Calculated properties

crystal  symmetry  system  functional  remark  conduction-band effective mass [m_e]
KAgH2O2  Pma2  -  LAK  -  0.52
MgCdAl4O8  F-43m  -  PBEsol  -  0.34
PtZrTiS6  -  atomically thin sheet  PBEsol  -  1.40
GaNbO4  P-4m2  -  PBE  doubtful  0.73